Crystal	System	Method	Remark	Result
gaseous FeF2	-	PBE0-D3(BJ)	-	Fe-F internuclear separation (center-ligand) 1.748 Å; intrinsic atomic orbital charge on the central Fe 1.40 e; QTAIM charge on the central Fe 1.44 e
gaseous FeF2(CO)2⁺	sextet, cation of: dicarbonyldifluoroiron	ωB97X-D3(BJ)	a ground state's spin is unsure	centre-to-ligand Fe–F distance 1.723 Å; centre-to-ligand Fe–C distance 2.235 Å; C–Fe–C angle 110 °; C–Fe–F valence angle 105 °; F–Fe–F angle 126 °
gaseous FeF(CO)3	name: tricarbonylfluoroiron	ωB97X-D3(BJ)	a ground state's spin is unsure	Fe–F distance 1.811 Å; centre-to-ligand Fe–C distance 1.958 Å; C–Fe–C angle 109 °; narrowest C–Fe–F angle 109 °; ∠(C–Fe–F)_max 110 °
gaseous FeF2⁺	sextet, cation of: iron difluoride	ωB97X-D3(BJ)	-	centre-to-ligand Fe–F distance 1.690 Å; F–Fe–F angle 144 °